We ran r2SCAN meta-GGA on PdNiGeSi in Pmm2 and found that its formation enthalpy is -0.28 eV atom⁻¹. When a 2D sheet of PbBr2 is calculated with DFT-LDA (remark: doubtful: it includes the strain energy of another functional's geometry), the formation enthalpy is -1.08 eV atom⁻¹. We ran DFT (PBEsol) on InTaSeS in Pmm2 (3/3 superlattice) and found that its mass per unit volume is 7.758 g/cc, its average nearest-neighbor distance is 2.596 Å, its lattice constant a is 9.029 Å, its lattice parameter b is 10.04 Å, its c lattice constant is 5.764 Å and its average distance from S to its 3 nearest neighbors is 2.457 Å. When a 2D sheet of NbSeTe (two monolayers stacked with a 180° twist, selenium above tellurium) is calculated with DFT-LDA (remark: doubtful), the vacuum work function is 5.32 eV. We ran SevenNet-0 (machine-learned potential) on HgCuLi2Sb2 in P3m1 (1/1 superlattice) and found that its GH is 9.89 GPa, its E_Hill is 27.91 GPa and its frequency of the highest optical mode at Γ in the computed cell is 258.0 cm^-1. When a 2D sheet of HgGeSe2 (bilayer, 180° twist, Se on top of Se) is calculated with r2SCAN meta-GGA (remark: doubtful: the smearing may have much effect on the result), the EA is 5.71 eV. When a 2D sheet of WSe2 (bilayer, 180° twist, Se on top of Se) is calculated with DFT (PBE), the EA is 3.49 eV. We ran HSE06 hybrid DFT on ZnHgSSe in R3m and found that its calculated bandgap is 1.24 eV. We ran GFN1-xTB (tight binding) on AlInGa4P6 in P3m1 (2 + 2 superlattice) and found that its cell volume per atom is 22.7 A^3/atom. We ran PBE+SOC on RuIr in P4/mmm (3 + 3 superlattice) and found that its calculated bandgap is 0.00 eV. We ran DFT-LDA on NiYC2 in Amm2 and found that its density of electronic states g(E) within roughly 0.4 eV on either side of the Fermi level is 0.314 states/eV per atom. We ran GLLB-SC on Mo4SeTe7 in Pm (remark: doubtful) and found that its effective mass of electrons is 0.54 m₀. We ran HSE06@PBE on a 2D sheet of ordered InSe0.5S0.5 (two monolayers stacked with a 180° twist, selenium above sulfur) and found that its calculated bandgap is 2.02 eV. We ran vdW-DF-C09 on WVSeSTe2 in P3m1 (2 + 2 superlattice) and found that its density of electronic states g(E) within roughly 0.4 eV on either side of the Fermi level is 0.359 states/eV per atom, its degree of spin polarisation around EF is -24.47 % and its largest local spin magnetic moment μ_spin is 0.850 Bohr magnetons. When CoRhCrMn in P4/nmm (1/1 superlattice) is calculated with DFT (PBEsol), the formation enthalpy is 0.10 eV atom⁻¹. We ran PET-OMat-S (machine-learned potential) on In2GaAlSb2As2 in P1 (2 + 2 superlattice) and found that its cell volume per atom is 29.8 A^3/atom. We ran DFT (PBE) on Ni2CuFe in P2/m and found that its calculated bandgap is 0.00 eV. We ran PBE0@PBE on a 2D sheet of HfSSe (bilayer, parallel stacking, S over Se) (remark: doubtful) and found that its VBM depth below vacuum is 6.56 eV. We ran DFT (PBEsol) on Co2Pt2CuNi in Pmn21 (2 + 2 superlattice) and found that its degree of spin polarisation around EF is -58.75 % and its largest local spin magnetic moment μ_spin is 1.828 Bohr magnetons. When ordered BaTe0.5Se0.5 in P4/mmm (1/1 superlattice) is calculated with DFT (PBEsol) (remark: doubtful), the effective mass of electrons is 0.34 m₀. When a sheet of PtSe2 (two layers, parallel, Se over a deeper Se) is calculated with HSE06@PBE, the VBM depth below vacuum is 5.04 eV. When Cs2IBr in P4/mmm (1 + 1 superlattice) is calculated with AM05, the effective mass of electrons is 0.31 m₀. When PtPdZr2Si4 in Pm (1/1 superlattice) is calculated with DFT (PBE), the density of electronic states g(E) within roughly 0.4 eV on either side of the Fermi level is 0.325 states/eV per atom. We ran SevenNet-l3i5 (machine-learned potential) on Pb4TeSSe2 in P2_1/m (2/2 superlattice) and found that its cell volume per atom is 30.6 A^3/atom. When SnCsClBr2 in P4/mmm is calculated with DFT (PBEsol) (remark: doubtful: it includes the strain energy of another functional's geometry), the formation enthalpy is -1.40 eV atom⁻¹. We ran revPBE on Ni2RuPtSi2Ge2 in Pm (1/1 superlattice) and found that its density of electronic states g(E) within roughly 0.4 eV on either side of the Fermi level is 0.361 states/eV per atom. We ran DFT (PBE) on AlGaN2 in P3m1 (2 + 2 superlattice) and found that its harmonic average of the effective mass of holes over crystal directions is 0.616 m₀. When ZnCd2Se3 in P3m1 is calculated with PET-OMAD-S (machine-learned potential), the formation enthalpy is -0.58 eV atom⁻¹. We ran DFT (PBE) on Cu2YSiGe in I4mm and found that its formation enthalpy is -0.55 eV atom⁻¹. When WMoTi2Se2S2 in P3m1 (1/1 superlattice) is calculated with r2SCAN meta-GGA, the density of electronic states g(E) within roughly 0.4 eV on either side of the Fermi level is 0.694 states/eV per atom. We ran HSE06 hybrid DFT on a 2D sheet of GaSe (two monolayers stacked with a 180° twist, selenium above gallium) and found that its calculated bandgap is 2.51 eV. When ordered Si0.5Sn0.5 in P-6m2 is calculated with SCAN, the calculated bandgap is 0.36 eV.